First-principles data

Cu3Sn [#194], Au-on-Sn substitution, 16.7% Au by GGA-PBEsol => electronic density of states near the Fermi level (within about 0.4 eV) 0.294 states/eV per atom
Mg6SnO8 [#225] by GGA-PBEsol => bulk modulus K 133 GPa
TiRuFeGe(110) surface [#216], 4.2 Å film by r2SCAN+rVV10 (remark: doubtful) => surface energy σ 2.3 J/m2
cubic Rb3Bi by HISS+SOC => theoretical bandgap energy 0.2 eV
RbTl2NbSe4 [#121] by HSE06 hybrid DFT => 50th-percentile optical transition energy 5.068 eV
Sc2Cu3Al [#194] by HSE06 hybrid DFT => electronic density of states near the Fermi level (within about 0.4 eV) 0.498 states/eV per atom
La2AgP2O [#12], Cd-on-Ag substitution, 1 in 6 by GGA-PBEsol => ΔE_sub 0.4 eV
Ni3Cu [#123] by r2SCAN meta-GGA => theoretical bandgap energy 0.0 eV
MnFePt3Ni3 [#115], Li-on-Mn substitution, 1 in 4 by GGA-PBEsol => length of lattice vector a 3.682 Å, c lattice constant 7.441 Å, ⟨d⟩ from the doped site to its 12 NNs 2.660 Å, ΔV_atom/V_atom -0.659 %
Sc2InS, (11-20) film, about 9 Å thick (on the ordered crystal's own axes), with Te for the outermost S by HSE06 hybrid DFT => theoretical bandgap energy 0.0 eV
Sb2Se3 [C2/m] by HSE06+D3 => theoretical bandgap energy 0.4 eV [measured: Sb2Se3 (phase not stated): band gap = 1.2 eV (direct, approximate value)]
Sr6Au9Ag3Al10Cd2 [#3], close pair by GGA-PBEsol => electronic density of states near the Fermi level (within about 0.4 eV) 0.475 states/eV per atom